| formula | case | theory | remark | free-surface segregation energy from a substitutional site in bulk CoSi2 (negative if bound) (solute on the CoSi2 fracture surface) [eV] |
|---|---|---|---|---|
| Mn substituting for Co at the coincidence interface of Si-terminated CoSi2(111) with N-terminated WC-type TaN(0001) | one solute atom per 0.86 nm², matched at 7:12 surface cells, rotated by 10.9°, TaN strained by -2.2% and -2.2% | r²SCAN | not checked against measurements; an idealized interface, with no sites tried inside the TaN; a lower structure may exist; the clean interface may be only metastable; the conductor would break within itself first; the fracture surfaces are metastable | -0.56 |